* clean RuAl(110) surface, surface Ru atom (bonded to H, 6 Al and 4 Ru; level with the adsorbate-free surface's top heavy atom; one of 4 alike) beside reacted Si2H6 (split into 2 × SiH (on Ru) and 4 × H (on Ru)), 1.00 nm⁻² coverage: RPBE ΔSCF on r2SCAN+rVV10 geometries (remark: its lab check passed, but had no case like this; its calibration, in a metal, may not carry over; other products may be lower) Ru 3d5/2 BE (vs. EF, one-point calibration to experiment) 278.67 eV
* Ru(0001) (clean surface), surface Ru atom (bonded to 9 Ru, and to Ru of the adsorbate; level with the adsorbate-free surface's top heavy atom; one of 2 alike) beside reacted (benzene)(1,3-cyclohexadiene)ruthenium (split into C12H13Ru (on Ru) and H (on Ru)), 0.99 nm⁻² coverage: r2SCAN ΔSCF on r2SCAN+rVV10 geometries (remark: its lab check passed, but had no case like this; other products may be lower) Ru 3d5/2 BE (vs. EF, one-point calibration to experiment) 279.64 eV, Ru 3d5/2 CLS relative to the substrate component -0.36 eV, initial-state contribution to the substrate-referenced ruthenium 3d5/2 binding-energy shift -0.28 eV, final-state component of the Ru 3d5/2 CLS (referenced to the substrate line) -0.08 eV